Computed values

- diamond cubic Si (Fd-3m), Ir on Si's site, in its lowest form at each charge: HSE (remark: it may have changed its form) formation energy at +1% strain under [110] uniaxial stress relative to the unstrained crystal, charge state 0, energetically most favourable orientation -53 meV